1. ZnMg₄O₅ (space group #71), at 2 GPa: B3LYP calculated band gap 5.7 eV